DFT results

Calculations on tetragonal Mo7Cu in P4/mmm with MACE-MPA-0 (machine-learned potential) yield an average volume per atom of 15 Å³ per atom.
Calculations on monoclinic Cd3TeS2 in C2 with Stillinger-Weber (force field) (remark: doubtful) yield an average volume per atom of 27 Å³ per atom.
Calculations on monoclinic Cd3Hg3Se2S4 in Cm with PET-OMAD-S (machine-learned potential) yield an average volume per atom of 26 Å³ per atom.
With PET-OMat-S (machine-learned potential), we obtain for Nb2C in P42/mnm an average volume per atom of 14 Å³ per atom.
With PET-OMat-S (machine-learned potential), we obtain for NiN in F-43m an average volume per atom of 10 Å³ per atom.
Calculations on OsTlOCl4 in C2/m (+2% biaxial strain in the (100) plane) with rVV10 yield an average volume per atom of 23 Å³ per atom.
Calculations on monoclinic LuFCl2 in C2/c (under 4 GPa pressure) with GGA-PBEsol yield an average volume per atom of 18 Å³ per atom.
Calculations on orthorhombic LaYPtGe in Amm2 with PET-MAD-S 1.6 (machine-learned potential) yield an average volume per atom of 25 Å³ per atom.
With PET-MAD-S 1.6 (machine-learned potential), we obtain for monoclinic BaAsPN4 in Cc an average volume per atom of 14 Å³ per atom.
With rVV10, we obtain for trigonal WZrS2Se2 in P3m1 an average volume per atom of 22 Å³ per atom.
With r²SCAN, we obtain for orthorhombic ordered Ga0.8Al0.2P0.8As0.2 in Imm2 an average volume per atom of 21 Å³ per atom.
Calculations on monoclinic YP5 in P21/m (under uniaxial strain of -0.8% in the [010] direction) with r²SCAN yield an average volume per atom of 20 Å³ per atom.
Calculations on tetragonal RbIn4I5 in I4/m with r²SCAN+rVV10 yield an average volume per atom of 42 Å³ per atom.
With SevenNet-l3i5 (machine-learned potential), we obtain for rhombohedral Ga5In2As4Sb3 in R3m an average volume per atom of 28 Å³ per atom.
With MACE-MPA-0 (machine-learned potential), we obtain for ZnNi2V2O8 in Cmce an average volume per atom of 11 Å³ per atom.
With r²SCAN, we obtain for Na2CuTaS4 in I-42m an average volume per atom of 24 Å³ per atom.
Calculations on ZnPt2Si2 in C2/m with WC yield an average volume per atom of 16 Å³ per atom.
With r²SCAN, we obtain for tetragonal Ti4Fe in I4/m (under 6 GPa pressure) an average volume per atom of 15 Å³ per atom.
With PET-OMat-S (machine-learned potential), we obtain for orthorhombic PdSiGe in Pmn21 an average volume per atom of 17 Å³ per atom.
Calculations on rhombohedral Ge3La2S6 in R3m with r²SCAN+rVV10 yield an average volume per atom of 25 Å³ per atom.
Calculations on monoclinic ordered Sr2SnTe0.5Se2.5 in C2/m with HSE yield an average volume per atom of 31 Å³ per atom.
Calculations on monoclinic ordered In0.75Ga0.25As0.25P0.25Sb0.5 in Cm (-1% equibiaxial strain in (001)) with HISS yield an average volume per atom of 28 Å³ per atom.
With r²SCAN, we obtain for tetragonal CsTlSe in P4/nmm an average volume per atom of 39 Å³ per atom.
Calculations on hexagonal MgBr2 in P63mc with HSE06+D3(BJ) yield an average volume per atom of 25 Å³ per atom.